First-principles data

| Formula | Space group | Case | Method | Remark | Result |
|---|---|---|---|---|---|
| BaMg3TiN4 | No. 8 | O at the N position, site 2a at 0.25 0 0.85, in the growth that favours it most | r2SCAN with HSE06 band edges | further charges may be stable | formation energy with Fermi level in mid gap -0.15 eV |
| LiUNpSe4 | No. 74 | - | r2SCAN+rVV10 | - | formation energy with spin-orbit coupling -1.577 eV/atom |
| FeCr2Se4(001) | No. 12 | Se-terminated, with Cr beneath, from the bulk band edges | HSE | - | surface ionization energy 5.73 eV |
| ordered BaHf0.5Ti0.5O3 | No. 99 | Nb at the Hf position, in the growth that favours it most | r2SCAN with HSE06 band edges | - | formation energy with Fermi level at valence band top (charge +1) -3.23 eV; formation energy with Fermi level at valence band top (charge 0) 0.40 eV; formation energy with Fermi level at valence band top (charge -1) 4.25 eV |
| anatase TiO2 | - | Pt interstitial, in the growth that favours it most | r2SCAN with HSE06 band edges | further charges may be stable | formation energy with Fermi level in mid gap 0.92 eV |
| Mn2NiAuN | No. 123 | - | r2SCAN + spin-orbit coupling | - | orbital moments (spins along c, Mn) 0.002 μB; orbital moments (spins along [110], Mn) -0.005 μB |
| SrPd2In | No. 166 | - | r²SCAN | - | daylight through a 10 nm film 43 % |
| ZnTa2O6 | No. 44 | - | r²SCAN | - | hole polaron mass 5.4 m_e |
| Fe2NiPt3 | No. 65 | - | r²SCAN | - | field gradient's asymmetry (Fe) 0.54 |
| Sc5PtAl4 | No. 123 | - | r²SCAN | - | field gradient Vzz (Pt) -12.6 ×10²¹ V/m²; field gradient's asymmetry (Pt) 0.00 |
| CsV(SO4)2 | P-3 | at 300 K | r2SCAN+U | - | isotopically pure lattice thermal conductivity 2.2 W/(m K); lattice thermal conductivity in 100 nm grains 1.8 W/(m K); lattice thermal diffusivity 1.2 mm²/s; heat capacity weighted anharmonic linewidth percent of frequency 2.4 |
| CrCo2ZnN | No. 123 | - | r2SCAN + spin-orbit coupling | - | magnetic anisotropy constant -2.94 MJ/m³; magnetic anisotropy energy -0.33 meV per magnetic atom |